With vdW-DF3-opt1, we obtain for a neutral P-on-Al antisite defect (site 5 of 6) in Al₃N₂P (Cm) (36-atom cell) a theoretical E_gap (HOMO-LUMO) of 0.000 eV.
Calculations on Cu6MnWSe8 (P-4m2) with vdW-DF2 yield a theoretical E_gap (HOMO-LUMO) of 0.000 eV.
With HSE06 hybrid DFT, we obtain for C substituting for Ga in gallium antimonide (GaSb) (1 in 16) a theoretical E_gap (HOMO-LUMO) of 0.000 eV.
With r2SCAN+D3(BJ)-ATM, we obtain for In substituting for Ga in BaGaAl (P4/nmm) (1 in 8) a theoretical E_gap (HOMO-LUMO) of 0.000 eV.
Calculations on a neutral P vacancy (site 1 of 4) in gallium aluminum phosphide (Ga₃AlP₄) (P1̄) (32-atom cell) with r2SCAN meta-GGA yield a theoretical E_gap (HOMO-LUMO) of 0.000 eV.
With r2SCAN+SOC, we obtain for tantalum vanadium nitride (Ta₃VN₄) (P6̄m2) a theoretical E_gap (HOMO-LUMO) of 0.000 eV.
With DFT-LDA, we obtain for a neutral Mg vacancy in calcium magnesium germanide (CaMgGe) (P4/nmm) (48-atom cell) a theoretical E_gap (HOMO-LUMO) of 0.000 eV.
Calculations on a neutral La-on-Au antisite in LiLa2AuO2Te2 (P-4m2) (32-atom cell) with DD-r2SCANH yield a theoretical E_gap (HOMO-LUMO) of 1.040 eV.
Calculations on Ga₄B₄P₅TeSb₂ (P1) (far pair) with r2SCAN meta-GGA yield a theoretical E_gap (HOMO-LUMO) of 0.000 eV.
Calculations on a neutral In vacancy (site 4 of 4) in In₄S₃Se₃ (Cm) (30-atom cell) with r2SCAN meta-GGA yield a theoretical E_gap (HOMO-LUMO) of 0.476 eV.
Calculations on rubidium rhodium fluoride (Rb₂RhF₆) (P3̄m1) with HSE06 hybrid DFT yield a theoretical E_gap (HOMO-LUMO) of 2.260 eV and a largest atomic spin magnetic moment of 0.693 Bohr magnetons.
With r2SCAN+D3(BJ)-ATM, we obtain for vanadium sulfide (V₅S₈) (C2/m) a theoretical E_gap (HOMO-LUMO) of 0.174 eV.
With DD-r2SCANH, we obtain for Ta substituting for W (site 2 of 3) in W₃Se₂Te₄ (P3m1) (1 in 12) a theoretical E_gap (HOMO-LUMO) of 0.000 eV.
Calculations on N substituting for O in LaZrSbO6 (P312) (5.56% N) with BLYP yield a theoretical E_gap (HOMO-LUMO) of 0.825 eV.
Calculations on Ga substituting for Sn (site 1 of 2) in MgHgSn2As4 (I-4) (1 in 8) with rMS-RPBEl yield a theoretical E_gap (HOMO-LUMO) of 0.000 eV.
Calculations on Sb substituting for Te (site 2 of 2) in Hg4STe3 (P-4m2) (16.7% Sb) with SOGGA yield a theoretical E_gap (HOMO-LUMO) of 0.000 eV.
With mBEEF, we obtain for Au substituting for Bi (3-fold site) in laitakarite (Bi₄Se₃) (R3̄m) (1 in 16) a theoretical E_gap (HOMO-LUMO) of 0.000 eV.
Calculations on a neutral Ge vacancy (site 2 of 5) in Ge5Si (P21) (24-atom cell) with r2SCAN meta-GGA yield a theoretical E_gap (HOMO-LUMO) of 0.000 eV.
Calculations on S substituting for Te in Hg2Zn2Se3Te (R3m) (1 in 4) with r2SCAN meta-GGA yield a theoretical E_gap (HOMO-LUMO) of 0.000 eV.
Calculations on a neutral Mg vacancy in MgCu2O4 (I41/amd) (28-atom cell) with HSE06 hybrid DFT yield a theoretical E_gap (HOMO-LUMO) of 0.757 eV, a net spin magnetic moment per cell of 2 Bohr magnetons and a largest atomic spin magnetic moment of 0.439 Bohr magnetons.
With rev-vdW-DF2, we obtain for a neutral Bi-on-Ca antisite defect in Ca-Cu-Bi compound CaCuBi (P31m) (27-atom cell) a theoretical E_gap (HOMO-LUMO) of 0.000 eV.
With r2SCAN meta-GGA, we obtain for a neutral Hg vacancy in Sr₂HgO₂Br₂ (C2/m) (28-atom cell) a theoretical E_gap (HOMO-LUMO) of 1.370 eV.
With r2SCAN+D3(BJ)-ATM, we obtain for In substituting for Ge (4-fold site) in yttrium ruthenium germanide (Y₂Ru₃Ge₅) (C2/c) (1 in 20) a theoretical E_gap (HOMO-LUMO) of 0.000 eV.
With MS-PBEl, we obtain for P substituting for C in Nb3Al2C (P4132) (1 in 4) a theoretical E_gap (HOMO-LUMO) of 0.000 eV.